Calculated properties

Formula	System	Functional	Remark	Thermochemical threshold energy at 0 K [eV]
electron-induced heterolytic cleavage CF3CF=CH2 → CF3CCH2⁺ + F⁻ in the gas phase	parent molecule: 2,3,3,3-tetrafluoropropene	ωB97M-V//ωB97X-D3(BJ)	not checked against measurements	11.10
the gas-phase dissociative ionization e⁻ + C6F6 → C6F5⁺ + F + 2 e⁻	parent molecule: hexafluorobenzene	ωB97M-V//ωB97X-D3(BJ)	a ground state's spin is unsure; spin-contaminated	14.94
dissociative (e,2e) ionization of gas-phase Se(NCO)2 to NCO⁺ and neutral Se(NCO)	-	CCSD(T)//ωB97X-D3(BJ)	not checked against measurements	14.19
gas-phase dissociative ionization e⁻ + GaMe2(PH3) → GaMe(PH3)⁺ + CH3 + 2 e⁻	-	CCSD(T)//ωB97X-D3(BJ)	not checked against measurements	8.58
dissociative ionization of gaseous TaH2F into TaH2 + F⁺ + 2 e⁻ by electron impact	-	PBE0-D3(BJ)//ωB97X-D3(BJ)	not checked against measurements; a ground state's spin is unsure	24.16
gas-phase dissociative electron attachment e⁻ + BH2(iPr) → BH(iPr) + H⁻	-	r²SCAN-D4//ωB97X-D3(BJ)	not checked against measurements	3.56
the gas-phase dissociative electron attachment e⁻ + CFCl2I → CFCl2 + I⁻	-	r²SCAN-D4//ωB97X-D3(BJ)	not checked against measurements	-1.31
gas-phase dissociative ionization e⁻ + TiF4(OMe2) → TiF3(OMe2)⁺ + F + 2 e⁻	-	ωB97M-V//ωB97X-D3(BJ)	not checked against measurements	12.39
gas-phase electron-impact dissociative ionization e + RhCl(CO)3 → RhCl(CO)2⁺ + CO + 2e	-	ωB97M-V//ωB97X-D3(BJ)	not checked against measurements	10.45
gas-phase DEA reaction CH2I2 + e⁻ → CH2I + I⁻	-	PBE0-D3(BJ)//ωB97X-D3(BJ)	not checked against measurements	-0.84
gas-phase dissociative electron attachment e⁻ + HNEtMe → NHEt + CH3⁻	parent molecule: ethylmethylamine	B2GP-PLYP-D3(BJ)//ωB97X-D3(BJ)	not checked against measurements	3.38
the gas-phase dissociative electron attachment e⁻ + SiF3(dmae) → SiF3⁻ + dmae	dmae: 2-dimethylaminoethoxo	r²SCAN-D4//ωB97X-D3(BJ)	not checked against measurements	2.92
gas-phase DEA pathway from YCl2(SH) to the fragment anion SH⁻ and its neutral counterpart YCl2	-	B2GP-PLYP-D3(BJ)//ωB97X-D3(BJ)	not checked against measurements	1.79
dissociative ionization of gaseous CF2BrI into CF2I + Br⁺ + 2 e⁻ by electron impact	-	B2GP-PLYP-D3(BJ)//ωB97X-D3(BJ)	this method's mean absolute error is over its lab check's limit	14.28
gas-phase DEA pathway from TaCl(NH2) to the fragment anion NH2⁻ and its neutral counterpart TaCl	-	ωB97M-V//ωB97X-D3(BJ)	not checked against measurements; a ground state's spin is unsure; spin-contaminated	3.92
gas-phase dissociative electron attachment e⁻ + SiHMe2Cl → SiMe2Cl + H⁻	-	r²SCAN-D4//ωB97X-D3(BJ)	not checked against measurements	3.09
gas-phase DEA pathway from CF3OCH3 to the fragment anion OCH3⁻ and its neutral counterpart CF3	parent molecule: methyl trifluoromethyl ether	r²SCAN-D4//ωB97X-D3(BJ)	not checked against measurements	2.71
gas-phase DEA reaction AsBr2 + e⁻ → AsBr + Br⁻	-	B2GP-PLYP-D3(BJ)//ωB97X-D3(BJ)	not checked against measurements	-0.67
the gas-phase dissociative electron attachment e⁻ + AlMe2(dmae) → AlMe2 + dmae⁻	dmae: 2-dimethylaminoethoxo	r²SCAN-D4//ωB97X-D3(BJ)	not checked against measurements	3.91
gas-phase dissociative ionization e⁻ + BMe2Et → BMeEt + CH3⁺ + 2 e⁻	-	PBE0-D3(BJ)//ωB97X-D3(BJ)	not checked against measurements	14.27
electron-attachment-induced fragmentation of vapor-phase SiH(SiH3)2 into Si(SiH3)2⁻ and neutral H	-	CCSD(T)//ωB97X-D3(BJ)	not checked against measurements	1.03
gas-phase electron-impact dissociative ionization e + AlH(NCO) → AlH⁺ + NCO + 2e	-	PBE0-D3(BJ)//ωB97X-D3(BJ)	not checked against measurements	12.04
gas-phase ion-pair formation e⁻ + MoCp(CO)2 → MoCp(CO)⁻ + CO⁺ + e⁻	-	r²SCAN-D4//ωB97X-D3(BJ)	not checked against measurements; a ground state's spin is unsure	15.30
electron-impact fragmentation of CoI3 gas into the cation CoI2⁺ and the atomic anion I⁻	-	ωB97M-V//ωB97X-D3(BJ)	not checked against measurements; a ground state's spin is unsure	7.27